Compound; Space group; Theory; Result
monoclinic Cu3Al2(SeO3)6; #14; r2SCAN shifted to the HSE06 gap; "n (λ = 589 nm, E at 36° to c) 1.93; refractive index for 589 nm light polarised parallel to the b-axis 1.95; RI at 589 nm (vibration direction 30° from a) 1.98"
rhombohedral NaSr3TaS6; #167; r2SCAN shifted to the HSE06 gap; "index of refraction at 589 nm for light polarized perpendicular to the c-axis 3.14; RI at 589 nm (along c) 2.83"
triclinic K2BiHCl6; #1; r2SCAN+rVV10 shifted to the HSE06 gap; "RI at 589 nm (vibration direction 47° from a) 1.80; n (λ = 589 nm, E at 42° to c) 1.81; index of refraction at 48° to the b-axis for a wavelength of 589 nm 1.88"
monoclinic Tl3Ca2PaSe6; #12; r2SCAN+rVV10 shifted to the HSE06 gap; "refractive index along the a axis at 589 nm 2.80; refractive index for 589 nm light polarised parallel to the b-axis 2.81; n(589 nm, E ⊥ ab) 2.98"